Simulation summary

LDA on r2SCAN+rVV10 geometries gives a slab model of the tetragonal Hf0.5Zr0.5O2 (101) surface (P42/nmc, free-standing, 5 cation layers) (indexed using lattice parameters 3.6, 3.6 and 5.2 Å, alternating planes of hafnium and zirconium, uptake of 4 H2O per 45 Å² cell on each face) (remark: not checked against measurements) a ΔE_bulk of the parent phase relative to the m-phase (P21/c) of 84.7 meV per cation.

one-shot HSE06 on r2SCAN+rVV10 orbitals and geometries gives a slab model of the tetragonal HfO2 (001) surface (P42/nmc, free-standing, 2 cation layers) (Miller indices referred to a 3.6 × 3.6 × 5.2 Å cell, clean surface, symmetry-constrained) (remark: not checked against measurements) a ΔE_bulk of the parent phase relative to the m-phase (P21/c) of 155.5 meV per cation.

r2SCAN on r2SCAN+rVV10 geometries predicts that a polar o-phase (Pca21) ZrO2 (111) film with 5 layers of metal ions and vacuum on both sides (c-axis polarization, NH-for-O substitution on both sides of the slab (2 per side, cell area 46 Å²)) (remark: not checked against measurements) has a ΔE_bulk of the parent phase relative to the m-phase (P21/c) of 50.0 meV per cation.